Computed values

| Compound | Symmetry | Method | Mean distance from the Mn site to its 2 nearest neighbours [Å] |
|---|---|---|---|
| NiPdMn2Co4O8 | C2/m | PBE | 1.912 |
| H4MnO2Cl2 | C2/m | PBE | 2.139 |